rhombohedral lithium ruthenium fluoride (LiRuF6) (space group No. 148) / HSE06 / calculated least direct gap 3.71 eV / calculated band gap with spin-orbit coupling 3.59 eV
monoclinic strontium pyrotantalate (Sr2Ta2O7) (space group No. 12), (110) slab / r2SCAN / ionization potential 6.26 eV
hexagonal potassium tin arsenide (KSnAs) (space group No. 186) / r2SCAN / largest coupling of a longitudinal thickness vibration 1.1 % / largest longitudinal piezoelectric strain coefficient 4.9 pC/N / largest longitudinal piezoelectric stress coefficient 0.23 C/m² / largest transverse coefficient e31,f of a clamped film 0.16 C/m² / largest longitudinal piezoelectric voltage coefficient 48.6 mV m/N / largest harvesting figure e31,f²/ε 0.3 GPa
tetragonal ZnSiBi2 (space group No. 122) / r2SCAN+rVV10 / density 7.05 g/cm³ / energy above competing phases 220 meV/atom / cohesive energy 2.68 eV/atom / states at Fermi level 0.01 per eV per atom
orthorhombic Sc2SeS2 (space group No. 71) / HSE06 / calculated least direct gap 2.54 eV
Mg2HgCdS4 (space group I-42m) / Boltzmann equation in r2SCAN / share of the lattice thermal conductivity that is tunnelling between modes at 300 K by the Boltzmann equation in r2SCAN 3.00 % / ratio of the best direction's lattice thermal conductivity to the worst's at 300 K by the Boltzmann equation in r2SCAN 2.25 / lattice thermal conductivity in its worst direction at 300 K by the Boltzmann equation in r2SCAN 2.11 W/(m K) / mean width of the phonons, as a share of their frequency, at 300 K by the Boltzmann equation in r2SCAN 2.30 % / mean lattice thermal conductivity in r2SCAN at 300 K 3.86 W/(m K)
Cu2HfGa (space group P63/mmc) / r2SCAN, with independent particles / film's extinction coefficient k at 365 nm 2.72 / film's refractive index n at 365 nm 2.87
monoclinic gadolinium nickel oxide (GdNiO2) (space group No. 12) / HSE06 / highest vibration at Γ, without the longitudinal shift, in HSE06 678 cm⁻¹ / scattering efficiency of the strongest Raman line above 50 cm⁻¹ in HSE06 59.4 10⁻⁹ per cm and steradian / scattering efficiency of all the Raman lines above 50 cm⁻¹, longitudinal ones aside, in HSE06 127.0 10⁻⁹ per cm and steradian / share of the strongest Raman line in the spectrum's area, in HSE06 47 %